Relaxed structures from a DFT study of Ti on Al's site at the threading screw (c-type) dislocation in AlN (P63mc)

They can include metastable forms and reference structures, such as a clean host or a free molecule. Learned potentials proposed many of the starting structures, and made any amorphous part.

The defect in the dipole's cell (Al335N336Ti, net moment 1 μB), relaxed in r2SCAN:
672
Lattice="17.0646 -18.8737 2.4891 20.2065 18.8737 -2.4891 0 0 9.9566" pbc="T T T"
N 26.643 11.687 -1.421
N 17.379 11.667 -1.324
N 15.845 14.318 -1.304
N 20.459 11.693 -1.204
N 23.552 11.697 -1.237
N 18.909 14.405 -1.096
Al 14.231 9.879 -1.014
N 22.005 14.405 -1.049
Al 26.67 9.885 -0.878
Al 15.801 7.217 -0.82
Al 25.114 7.195 -0.755
Al 17.353 9.878 -0.76
Al 15.799 12.531 -0.814
N 20.445 17.11 -0.794
Al 20.453 9.888 -0.653
Al 23.559 9.891 -0.694
Al 25.117 12.582 -0.677
Al 17.348 4.501 -0.555
Al 18.901 7.188 -0.646
Al 22.007 7.192 -0.625
Al 18.899 12.584 -0.619
Al 22.006 12.586 -0.574
Al 20.454 4.496 -0.469
Al 23.568 4.496 -0.532
Al 17.336 15.271 -0.509
Al 20.45 15.279 -0.388
Al 18.905 1.808 -0.23
Al 22.018 1.806 -0.226
N 4.91 4.508 -0.106
N 31.175 1.848 -0.002
Al 23.524 -0.884 0.118
Al 1.795 0.886 0.089
Al 4.893 0.885 0.09
Al 35.95 0.883 0.134
N 7.977 4.615 0.099
Al 14.122 -0.922 0.201
N 9.332 2.074 0.175
N 32.829 4.518 0.205
Al 26.568 -0.946 0.314
Al 7.936 0.929 0.251
Al 32.757 0.916 0.26
N 9.597 7.205 0.408
Al 15.771 -3.579 0.496
Al 25.079 -3.605 0.544
Al 6.45 3.597 0.483
N 11.068 -4.497 0.601
N 11.157 4.501 0.592
N 11.155 9.89 0.555
N 29.785 -4.518 0.694
Al 29.689 -1.494 0.722
Al 11.062 1.5 0.675
N 29.709 4.512 0.667
Al 12.668 -3.526 0.825
Al 7.977 6.348 0.812
N 12.708 7.201 0.766
Al 26.6 -6.352 0.91
Al 31.308 3.533 0.889
Al 9.445 3.771 0.885
N 28.186 7.199 0.871
N 14.258 9.895 0.888
Al 28.078 -3.784 0.976
N 12.873 1.959 1.041
N 26.632 9.883 1.021
N 7.977 -4.482 1.055
N 31.495 -1.967 1.103
N 26.61 4.502 1.104
N 14.281 4.551 1.1
N 15.816 7.207 1.081
N 25.077 7.197 1.141
N 17.361 9.897 1.138
N 15.806 12.597 1.081
Al 11.132 -6.281 1.178
N 9.561 -1.734 1.222
N 28.178 1.767 1.245
Al 11.116 6.301 1.172
N 20.448 9.897 1.247
N 23.539 9.901 1.206
N 25.089 12.6 1.225
Al 9.573 -8.986 1.315
Al 29.742 -6.311 1.287
N 4.899 -4.472 1.345
N 17.345 4.471 1.345
Al 29.781 6.291 1.271
N 18.9 7.182 1.253
N 21.99 7.19 1.276
Al 12.672 8.994 1.327
N 18.903 12.608 1.28
N 21.995 12.605 1.326
N 20.44 4.474 1.432
N 23.533 4.487 1.369
N 17.348 15.313 1.382
Al 8.016 -6.297 1.549
Al 9.565 -3.615 1.511
N 6.426 -1.772 1.528
N 25.051 1.792 1.532
Al 28.221 8.988 1.461
Al 14.223 11.683 1.486
N 20.446 15.306 1.51
Al 31.331 -3.679 1.643
N 34.392 -1.745 1.64
N 15.77 1.746 1.581
Al 28.204 3.646 1.555
Al 12.703 3.679 1.562
Al 14.236 6.341 1.579
Al 26.657 6.31 1.627
Al 15.787 9.002 1.627
N 3.345 -1.767 1.669
N 18.881 1.767 1.671
N 21.985 1.772 1.676
Al 25.103 8.99 1.713
Al 26.651 11.656 1.662
Al 15.766 14.386 1.746
Al 17.334 6.294 1.815
Al 18.893 8.988 1.801
Al 21.999 8.993 1.832
Al 17.34 11.686 1.754
Al 23.553 11.687 1.841
Al 6.467 -3.607 1.915
Al 15.772 3.604 1.917
Al 25.098 3.622 1.943
Al 20.444 6.293 1.91
Al 23.549 6.302 1.853
Al 20.445 11.688 1.872
N 17.305 -0.931 1.994
N 20.427 -0.924 1.985
N 23.529 -0.927 2.024
N 1.791 0.927 1.99
N 4.896 0.932 1.996
N 35.94 0.933 2.029
Al 18.881 14.385 1.98
Al 21.998 14.381 2.028
Al 3.355 -3.598 2.075
N 14.098 -0.976 2.121
N 7.942 0.943 2.116
Al 18.884 3.6 2.074
Al 21.994 3.603 2.083
Al 7.879 -0.884 2.224
N 26.575 -0.919 2.197
Al 10.669 -0.715 2.205
Al 29.339 0.772 2.199
Al 14.138 0.945 2.189
Al 26.536 0.94 2.204
N 32.735 0.974 2.181
N 18.863 -14.375 2.331
N 18.875 -3.611 2.265
N 21.991 -3.611 2.29
Al 4.888 -0.909 2.336
Al 32.749 -0.949 2.259
Al 17.318 0.909 2.338
Al 20.431 17.072 2.276
N 15.74 -14.373 2.421
N 20.432 -6.294 2.446
N 15.755 -3.617 2.392
N 25.104 -3.619 2.448
Al 1.792 -0.907 2.376
N 29.585 -0.945 2.447
Al 35.945 -0.907 2.376
Al 20.432 0.911 2.369
Al 23.531 0.918 2.353
N 10.972 1.001 2.437
N 6.469 3.623 2.389
N 17.313 -11.686 2.514
N 20.424 -11.679 2.487
N 18.874 -8.988 2.523
N 17.321 -6.298 2.495
N 23.547 -6.302 2.549
N 23.521 -11.646 2.61
N 15.767 -8.998 2.632
N 21.981 -8.978 2.56
N 14.2 -11.671 2.689
N 25.101 -8.993 2.746
N 14.21 -6.336 2.692
N 12.639 -3.679 2.73
Al 15.744 -1.767 2.731
Al 18.872 -1.78 2.669
Al 21.978 -1.779 2.69
Al 3.346 1.783 2.675
N 9.55 3.697 2.744
N 8.023 6.327 2.712
N 26.651 -6.317 2.812
N 28.188 -3.682 2.842
Al 25.057 -1.781 2.818
Al 6.43 1.787 2.776
Al 34.381 1.768 2.779
N 31.288 3.693 2.792
Al 17.311 -15.294 2.873
Al 20.416 -15.294 2.856
N 12.643 -8.986 2.883
Al 20.431 -4.477 2.921
Al 14.204 -15.294 3.038
Al 18.873 -12.597 3.033
N 11.077 -11.67 2.988
Al 17.33 -4.478 2.97
Al 23.534 -4.483 3.015
Al 9.489 1.852 3.048
Al 4.903 4.486 2.969
Al 15.771 -12.595 3.132
Al 21.968 -12.587 3.083
Al 17.332 -9.898 3.145
Al 20.426 -9.887 3.112
Al 18.882 -7.183 3.075
Al 21.976 -7.177 3.107
N 11.084 -6.297 3.079
Al 28.155 -1.836 3.078
N 11.157 6.277 3.073
Al 23.514 -9.87 3.231
N 9.534 -8.983 3.213
Al 15.792 -7.202 3.195
N 29.781 -6.28 3.187
Al 14.244 -4.535 3.177
Al 7.973 4.523 3.231
Al 32.891 4.541 3.246
N 29.74 6.318 3.172
N 12.709 8.972 3.227
Al 14.23 -9.887 3.323
Al 25.072 -7.196 3.294
Al 26.607 -4.511 3.315
Al 12.727 -1.956 3.317
Al 12.669 -12.58 3.373
N 7.955 -6.325 3.45
N 9.422 -3.721 3.38
Al 31.378 1.968 3.374
N 28.076 3.775 3.422
N 28.191 9 3.36
N 14.268 11.67 3.383
Al 26.632 -9.878 3.484
Al 12.68 -7.197 3.476
N 31.301 -3.521 3.545
N 12.67 3.524 3.459
N 14.249 6.271 3.474
N 26.604 6.351 3.527
Al 9.564 7.192 3.479
N 15.81 8.974 3.524
Al 11.123 -9.889 3.619
Al 28.188 -7.189 3.6
N 25.078 9.006 3.613
Al 11.124 9.888 3.634
N 17.37 11.677 3.649
N 26.634 11.677 3.563
N 15.842 14.377 3.63
Al 11.101 -4.509 3.666
Al 11.073 4.496 3.689
Al 29.755 4.528 3.735
N 17.349 6.267 3.713
N 18.906 8.975 3.7
N 21.995 8.99 3.733
N 23.547 11.705 3.741
Al 9.567 -7.204 3.834
Al 29.712 -4.496 3.788
N 6.425 -3.573 3.825
N 10.963 -1.372 3.8
N 29.609 1.407 3.817
N 15.787 3.562 3.807
N 20.443 6.275 3.81
N 23.528 6.293 3.755
N 20.456 11.694 3.773
N 25.057 3.612 3.851
Al 12.662 7.188 3.855
Al 28.216 7.212 3.941
N 18.911 14.398 3.883
N 22.008 14.407 3.929
N 3.335 -3.57 3.975
N 26.542 1.006 4.019
N 18.886 3.572 3.973
N 21.979 3.577 3.983
Al 14.228 9.879 3.967
N 7.9 -0.867 4.071
N 14.129 0.866 4.104
Al 26.661 9.883 4.104
Al 15.795 12.566 4.141
Al 7.965 -4.591 4.17
Al 9.285 -2.052 4.206
N 4.875 -0.875 4.236
N 32.747 -0.866 4.177
N 17.312 0.876 4.231
Al 27.946 2.112 4.222
Al 14.199 4.486 4.154
Al 26.602 4.611 4.22
Al 15.777 7.188 4.158
Al 25.086 7.229 4.226
Al 17.341 9.879 4.213
N 20.465 17.108 4.178
N 1.784 -0.877 4.275
N 35.938 -0.873 4.269
N 20.429 0.881 4.268
N 23.523 0.886 4.254
Al 12.465 1.766 4.262
Al 18.885 7.187 4.329
Al 20.445 9.889 4.325
Al 23.549 9.903 4.286
Al 25.116 12.586 4.301
Al 4.897 -4.5 4.423
Al 31.103 -1.786 4.399
Al 17.315 4.492 4.42
Al 21.99 7.201 4.355
Al 18.897 12.58 4.359
Al 22.004 12.589 4.405
Al 20.432 4.498 4.509
Al 23.53 4.519 4.451
Al 17.349 15.266 4.468
N 15.81 -1.823 4.626
N 18.898 -1.81 4.568
N 22.009 -1.807 4.592
N 3.374 1.81 4.575
Al 15.711 1.802 4.601
Al 20.456 15.278 4.587
Al 6.427 -1.806 4.664
N 25.122 -1.819 4.727
Al 34.341 -1.799 4.66
N 6.513 1.809 4.677
Al 18.866 1.807 4.74
Al 25.064 1.85 4.677
N 34.441 1.826 4.675
N 17.308 -15.26 4.773
N 20.422 -15.261 4.756
N 20.45 -4.497 4.822
Al 3.339 -1.805 4.752
Al 21.98 1.812 4.757
N 14.19 -15.255 4.933
N 18.875 -12.577 4.934
N 17.337 -4.505 4.87
N 23.574 -4.503 4.918
N 9.695 1.856 4.905
N 4.935 4.498 4.872
N 15.76 -12.573 5.032
N 21.985 -12.569 4.984
N 17.33 -9.895 5.045
N 20.437 -9.883 5.013
N 18.888 -7.193 4.976
N 21.999 -7.187 5.008
N 28.496 -1.814 4.995
N 23.545 -9.873 5.13
N 15.791 -7.224 5.094
N 14.27 -4.611 5.073
Al 17.352 -0.882 5.066
Al 20.446 -0.882 5.064
Al 23.552 -0.872 5.113
Al 1.814 0.886 5.067
Al 4.929 0.882 5.079
Al 35.987 0.886 5.102
N 8.055 4.514 5.121
N 32.905 4.617 5.144
Al 17.303 -17.09 5.178
N 14.212 -9.873 5.222
N 25.117 -7.196 5.191
N 26.707 -4.496 5.206
N 12.914 -2.071 5.15
Al 14.31 -0.926 5.227
Ti 26.818 -0.812 5.167
Al 8.124 0.923 5.181
N 31.552 2.073 5.208
N 12.652 -12.531 5.265
Al 18.895 -3.577 5.344
Al 32.945 0.926 5.289
Al 18.869 -14.395 5.409
N 26.669 -9.888 5.383
N 12.651 -7.199 5.378
Al 22.001 -3.578 5.365
N 9.609 7.191 5.377
Al 15.767 -14.395 5.499
N 11.093 -9.878 5.519
N 28.239 -7.201 5.497
Al 20.438 -6.276 5.525
Al 15.797 -3.594 5.458
Al 25.106 -3.581 5.544
Al 6.474 3.579 5.477
N 11.157 9.875 5.534
Al 17.331 -11.696 5.592
Al 20.424 -11.688 5.565
Al 18.884 -8.985 5.6
Al 21.977 -8.976 5.641
Al 17.344 -6.285 5.569
Al 23.54 -6.28 5.631
N 11.089 -4.497 5.565
N 11.178 4.497 5.583
N 29.732 4.51 5.638
Al 23.512 -11.67 5.697
Al 15.798 -9 5.712
N 9.538 -7.193 5.735
N 29.826 -4.512 5.681
Al 11.184 -1.498 5.651
Al 29.825 1.485 5.684
Al 14.235 -11.671 5.762
Al 25.083 -8.985 5.824
Al 14.271 -6.345 5.785
Al 9.577 3.526 5.806
Al 8.016 6.292 5.783
N 12.705 7.185 5.752
N 28.186 7.213 5.842
Al 26.648 -6.288 5.88
Al 12.802 -3.768 5.859
Al 28.238 -3.529 5.91
Al 31.439 3.766 5.93
N 14.263 9.871 5.865
Al 12.681 -8.989 5.961
N 9.373 -1.956 6.018
N 28.021 1.955 6.041
N 14.269 4.482 6.036
N 26.643 9.905 6.004
N 15.848 12.534 6.042
Al 11.127 -11.67 6.075
Al 11.131 -6.297 6.143
N 7.965 -4.546 6.075
N 26.609 4.554 6.127
N 15.811 7.182 6.053
N 25.077 7.215 6.127
N 17.37 9.87 6.112
N 12.685 1.735 6.201
Al 11.113 6.28 6.162
Al 29.777 6.306 6.24
N 18.904 7.174 6.23
N 20.454 9.892 6.226
N 23.542 9.908 6.186
N 25.103 12.611 6.201
Al 9.575 -8.986 6.29
Al 29.744 -6.292 6.277
N 4.899 -4.465 6.323
N 31.365 -1.757 6.319
N 17.347 4.472 6.323
N 21.994 7.187 6.256
Al 12.675 8.979 6.305
N 18.916 12.595 6.26
N 22.005 12.606 6.305
N 20.448 4.47 6.411
N 23.542 4.475 6.352
Al 28.228 9 6.439
N 17.379 15.296 6.378
Al 9.543 -3.676 6.537
N 15.82 1.773 6.505
Al 12.681 3.616 6.492
Al 14.231 6.295 6.533
Al 14.243 11.658 6.453
N 20.468 15.304 6.487
Al 8.01 -6.336 6.551
Al 31.328 -3.637 6.595
N 34.453 -1.774 6.563
N 6.475 -1.743 6.56
N 25.116 1.743 6.582
N 18.9 1.768 6.642
Al 28.186 3.673 6.588
Al 26.657 6.344 6.627
Al 15.79 8.981 6.6
Al 26.676 11.69 6.64
N 3.363 -1.763 6.653
N 22.006 1.764 6.659
Al 25.109 9.007 6.695
Al 17.364 11.649 6.732
Al 15.849 14.274 6.749
Al 17.338 6.291 6.793
Al 23.556 6.297 6.833
Al 18.902 8.976 6.78
Al 22.006 8.991 6.811
Al 23.565 11.694 6.819
Al 6.473 -3.601 6.894
Al 15.78 3.607 6.894
Al 25.116 3.604 6.929
Al 20.449 6.289 6.889
Al 20.458 11.683 6.852
N 17.352 -0.931 6.972
N 20.458 -0.926 6.965
N 23.588 -0.94 7.01
N 1.817 0.927 6.968
N 4.94 0.934 6.975
N 35.984 0.933 7.008
Al 18.892 3.599 7.05
Al 18.912 14.373 6.961
Al 22.017 14.382 7.007
N 17.324 -17.06 7.077
Al 3.36 -3.595 7.057
N 14.305 -0.941 7.092
N 8.148 0.979 7.101
Al 22.003 3.597 7.065
N 18.891 -3.611 7.244
N 26.832 -1.075 7.211
Al 8.108 -0.943 7.168
Al 30.166 -0.748 7.214
Al 11.575 0.718 7.183
Al 14.366 0.885 7.202
Al 26.747 0.904 7.178
N 32.939 0.938 7.153
N 18.878 -14.375 7.31
N 22.005 -3.616 7.265
Al 4.927 -0.907 7.319
Al 32.99 -0.891 7.264
Al 17.357 0.91 7.312
Al 20.453 0.909 7.348
Al 23.567 0.905 7.337
Al 20.471 17.069 7.261
N 15.765 -14.364 7.399
N 20.44 -6.298 7.425
N 15.779 -3.62 7.364
N 25.12 -3.641 7.437
N 11.275 -0.999 7.413
Al 1.812 -0.906 7.355
Al 35.987 -0.908 7.351
N 6.49 3.618 7.373
N 17.324 -11.682 7.492
N 20.435 -11.684 7.466
N 18.881 -8.99 7.501
N 21.99 -8.989 7.54
N 17.331 -6.3 7.471
N 23.552 -6.308 7.53
N 29.91 0.982 7.452
N 23.545 -11.679 7.593
N 15.777 -8.988 7.612
Al 3.373 1.783 7.65
N 14.223 -11.64 7.662
N 25.104 -9.007 7.72
N 14.226 -6.322 7.685
N 12.697 -3.695 7.719
Al 18.901 -1.781 7.651
Al 22.01 -1.785 7.667
Al 6.501 1.769 7.711
N 9.607 3.68 7.712
N 8.035 6.335 7.675
Al 20.432 -15.296 7.833
N 26.663 -6.349 7.769
N 28.25 -3.72 7.806
Al 15.817 -1.785 7.752
Al 25.144 -1.797 7.772
Al 34.45 1.786 7.8
N 31.335 3.687 7.791
Al 17.327 -15.293 7.852
N 12.648 -8.976 7.862
Al 17.344 -4.483 7.946
Al 20.442 -4.48 7.899
Al 14.229 -15.277 8
Al 18.881 -12.597 8.012
N 11.089 -11.657 7.978
N 11.09 -6.273 8.044
Al 23.54 -4.489 7.998
Al 12.758 -1.85 8.024
Al 4.914 4.478 7.951
Al 15.782 -12.586 8.107
Al 21.979 -12.597 8.065
Al 17.338 -9.894 8.125
Al 20.431 -9.892 8.091
Al 18.888 -7.186 8.054
Al 21.982 -7.185 8.086
Al 31.382 1.835 8.086
N 11.161 6.297 8.064
N 29.738 6.285 8.14
Al 23.525 -9.891 8.207
N 9.538 -8.964 8.192
Al 15.803 -7.197 8.182
N 29.788 -6.321 8.177
Al 26.632 -4.552 8.245
Al 14.274 -4.52 8.205
Al 8.001 4.535 8.16
N 12.712 8.98 8.204
Al 14.241 -9.868 8.304
Al 25.077 -7.21 8.262
Al 9.518 1.956 8.298
Al 32.912 4.519 8.271
N 28.195 8.985 8.339
Al 12.708 -12.526 8.361
Al 12.684 -7.186 8.45
N 7.997 -6.267 8.447
N 9.576 -3.52 8.435
Al 28.153 -2 8.391
N 12.823 3.722 8.362
N 14.29 6.325 8.434
N 14.27 11.665 8.354
Al 26.634 -9.895 8.459
N 31.448 -3.745 8.458
N 28.214 3.529 8.484
N 26.646 6.282 8.521
Al 9.565 7.193 8.462
N 15.822 8.99 8.501
Al 11.125 -9.874 8.6
Al 28.189 -7.207 8.583
Al 11.145 4.509 8.649
N 25.094 8.987 8.592
Al 11.122 9.878 8.613
Al 11.174 -4.493 8.663
Al 29.813 4.498 8.731
N 17.363 6.275 8.695
N 23.548 6.274 8.731
N 18.916 8.973 8.681
N 22.003 8.984 8.711
Al 9.584 -7.183 8.825
Al 29.779 -4.535 8.752
N 6.458 -3.558 8.785
N 29.903 -1.383 8.833
N 11.282 1.373 8.78
N 15.82 3.575 8.804
N 25.1 3.566 8.817
N 20.457 6.271 8.789
Al 12.679 7.201 8.822
N 18.909 3.572 8.949
Al 28.231 7.193 8.93
N 3.358 -3.568 8.955
N 14.345 0.868 9.049
N 22.004 3.571 8.963
Al 8.047 -4.483 9.129
N 8.117 -0.863 9.083
N 32.969 -0.869 9.114
N 26.743 0.851 9.104
Al 31.585 -2.057 9.245
Al 9.781 -1.763 9.24
N 4.933 -0.873 9.212
N 17.37 0.877 9.211
N 20.458 0.879 9.247
N 23.568 0.871 9.227
Al 12.96 2.053 9.185
Al 26.683 4.494 9.18
Al 14.28 4.591 9.152
N 1.815 -0.877 9.253
N 35.994 -0.876 9.251
Al 28.394 1.771 9.27
Al 4.93 -4.488 9.399
N 3.346 1.812 9.549
Al 6.534 -1.799 9.58
N 18.871 -1.809 9.551
N 21.984 -1.814 9.565
N 6.436 1.826 9.607
Al 15.818 1.808 9.642
Al 25.163 1.803 9.594
N 20.435 -15.261 9.733
Al 3.379 -1.803 9.724
N 15.733 -1.808 9.653
N 25.068 -1.836 9.668
Al 34.444 -1.806 9.699
N 34.363 1.811 9.703
N 17.321 -15.259 9.753
N 17.311 -4.497 9.849
N 20.432 -4.498 9.8
N 14.21 -15.251 9.905
N 18.876 -12.575 9.912
N 23.543 -4.514 9.897
N 12.552 -1.855 9.881
N 15.763 -12.568 10.009
N 21.987 -12.577 9.964
N 17.322 -9.885 10.025
N 20.431 -9.884 9.991
N 18.875 -7.19 9.955
N 21.986 -7.192 9.985
Al 20.43 -0.884 10.041
N 23.536 -9.884 10.104
N 15.765 -7.195 10.079
N 26.61 -4.625 10.141
N 14.191 -4.513 10.096
Al 17.316 -0.88 10.055
Al 17.329 -17.089 10.159
N 14.207 -9.871 10.203
N 25.087 -7.234 10.163
N 27.96 -2.096 10.22
N 12.662 -12.547 10.26
N 12.636 -7.192 10.348
Al 18.877 -3.577 10.322
Al 21.981 -3.58 10.345
Al 18.878 -14.394 10.387
N 26.664 -9.892 10.362
Al 15.777 -14.387 10.475
Al 20.426 -11.689 10.543
N 11.09 -9.882 10.498
N 28.221 -7.214 10.486
Al 20.428 -6.276 10.503
Al 17.33 -11.69 10.57
Al 18.879 -8.983 10.579
Al 21.972 -8.98 10.616
Al 17.331 -6.277 10.552
Al 23.526 -6.291 10.605
Al 14.239 -11.67 10.749
Al 23.515 -11.676 10.667
Al 15.786 -8.984 10.692
N 9.541 -7.188 10.722
Al 25.069 -9.005 10.801
Al 14.229 -6.292 10.757
Al 12.676 -8.982 10.94
Al 11.125 -11.68 11.047
N 17.296 -17.062 12.06
